Calculated properties

Crystal & System & Method & Remark & C_Q(¹¹⁵In) [MHz] \\
\hline
amorphous InGaZnO4 (cooled at 3 K/ps) & In atom (bonded to 5 O at 2.03 to 2.30 Å), defect-free, quenched sample 8 & LAK on r2SCAN geometries & such values missed their lab check, which had only other elements; a learned potential made the glass & -266 \\